Formula & Case & Theory & Remark & Shortest Ga–C bond [angstrom] & Largest bonded Ga–C distance [angstrom] & Length of the shortest bond from gallium to surface oxygen [angstrom] & Ga-O bond length to surface (max) [angstrom] & Height above the topmost non-hydrogen atom of the adsorbate-free surface [angstrom] \\
\hline
hydroxylated (-111) facet of m-ZrO2 bearing 2.3 terminal and 2.3 bridging OH groups plus 2.3 adsorbed H2O per nm² & Ga atom (in C2H6Ga; bonded to 2 C, and to 2 O of the surface) of the adsorbed product of the step O-H* + GaMe3 → O-GaMe2* + CH4, coverage 0.75 per nm² & r²SCAN+rVV10 & the product may have lower forms & 1.95 & 1.96 & 1.93 & 1.99 & 1.1 \\